Crystal, Space group, Case, Theory, Remark, Top optical phonon [cm-1]
ruthenium aluminum germanide Ru₄Al₃Ge, P4/mmm, using the Fe₄Al₃Ge cell parameters, hybrid DFT (HSE06), "doubtful: a control may not isolate what it is meant to, or may not be quite as described; without LO-TO splitting", 417
magnesium beryllium nitride MgBe₂N₂, P3̄m1, -, DFT (r2SCAN), without LO-TO splitting, 806
ordered Mg₀.₂₅Cd₀.₂₅Zn₀.₅S, R3m, "uniaxial ε_[112̄0] = -3.6%, ε⊥ = 0", DFT-PBEsol, without LO-TO splitting, 397
strontium magnesium silicide SrMgSi, Pnma, -, PET-OMAD-S (machine-learned potential), without LO-TO splitting, 272
intermetallic NiAg₅, Cmmm, under biaxial strain of +1.5% in the (001) plane, DFT-PBEsol, without LO-TO splitting, 195
Br₂ILi, P6₃/mmc, -, hybrid DFT (HSE06), without LO-TO splitting, 253
hafnium gallium carbide Hf₂GaC, R3̄m, -, PET-MAD-S 1.6 (machine-learned potential), without LO-TO splitting, 595
bismuth aluminum oxide Bi₃AlO, Pm3̄m, -, hybrid DFT (HSE06), without LO-TO splitting, 120
P₂SSe₂, C2/m, -, DFT (LDA), doubtful: it relaxed to a cell whose proportions differ from the given one's by over 8%; without LO-TO splitting, 411
intermetallic Sc₂PtGa₃, P3m1, -, hybrid DFT (HSE06), without LO-TO splitting, 245
ordered CdS₀.₂₅Se₀.₇₅, R3m, under biaxial strain of +2% in the (0001) plane, DFT-PBEsol, without LO-TO splitting, 267
ordered Zn₀.₅Hg₀.₅Se₀.₂₅Te₀.₇₅, P3m1, under biaxial strain of -1.6% in the (101̄0) plane, PET-MAD-S 1.6 (machine-learned potential), without LO-TO splitting, 195
silver titanium arsenide AgTi₂As₃, P4̄m2, -, DFT (r2SCAN), without LO-TO splitting, 257
strontium zinc oxide SrZnO₂, P4/mmm, -, DFT-PBEsol, without LO-TO splitting, 483
indium gallium nitride InGa₂N₃, P3m1, using the InAl₂N₃ cell parameters, DFT (r2SCAN), without LO-TO splitting, 781
Ga₂GeN₄Zn, Pm, -, DFT-PBEsol, without LO-TO splitting, 762